Calculated properties

| crystal | space group | functional | maximum polar-mode LO frequency ωLO [cm-1] |
|---|---|---|---|
| orthorhombic CrAsO4 | Cmmm, no. 65 | r2SCAN+U and HSE06 | 867 |